HSE06 ΔSCF on r2SCAN geometries gives a Zn atom (neighbours O at 1.92, 1.93 and 2.12 Å; H at 1.63 Å; nearest metal Ga at 3.03 Å; 1.63 Å from the defect) at interstitial H (charge -1; as H on metal; nearest metals Zn at 1.6 Å, In at 1.8 Å, In at 3.4 Å, In at 3.4 Å and Zn at 3.4 Å) in melt-quenched amorphous InGaZnO4 (quench rate 3 K/ps) (remark: not checked against measurements; a learned potential made the glass; usually not the lowest form at this charge; includes a lasting rearrangement of the glass; without the cell's charged background, about 0.2 eV higher per unit of positive charge) a Zn 2p BE shift vs. mean Zn BE of the defect-free film of -0.22 eV.